Computed values

| crystal | case | functional | remark | result |
|---|---|---|---|---|
| alpha-cristobalite SiO$_2$ (101) surface, single silanol coverage 4.9 /nm² | reaction O-SiMe3* + BCl3 → O-BCl2* + SiMe3Cl (inhibitor's displacement; following O-H* + SiMe3(NMe2) → O-SiMe3* + HNMe2; the grafted Si is bonded to one O of the surface), lateral cell area of 1.63 nm² | transition-state theory on ωB97M-V//r2SCAN+rVV10 | not checked against measurements | log10 of the rate constant in s⁻¹ from the adsorbed state at 300 °C -4.2; log10 of the rate constant in s⁻¹ from the adsorbed state at 400 °C -1.9 |
| otherwise H-covered silicon(001)-2×1, strained by −1.5% in-plane | reaction Cl* + H* → HCl(g) (recombinative desorption) with one atom from each of two neighbouring top atoms that aren't dimerised (SiH-Cl and SiH-H), lateral cell area of 2.29 nm² | transition-state theory on ωB97M-V//r2SCAN+rVV10 with a CCSD(T) cluster correction | r2SCAN+rVV10 missed its lab check on barriers; a lower path may exist | log10 k (k in s⁻¹) at 400 °C -4.1; log10 k (k in s⁻¹) at 600 °C -0.2; log10 k (k in s⁻¹) at 800 °C 2.3; log10 k (k in s⁻¹) at 1000 °C 4.0 |
| 2×1-reconstructed Si(001), otherwise H-terminated | reaction SiH2CH3* → SiH* + CH4(g) (elimination from an adsorbed fragment; the group's CH3 leaves with one of its own H atoms) at the two atoms of one dimer (Ge-SiH2CH3 and Ge-H), lateral cell area of 2.36 nm² | transition-state theory on ωB97M-V//r2SCAN+rVV10 | not checked against measurements | log10 k (k in s⁻¹) at 400 °C -8.7; log10 k (k in s⁻¹) at 600 °C -3.6; log10 k (k in s⁻¹) at 800 °C -0.5; log10 k (k in s⁻¹) at 1000 °C 1.7 |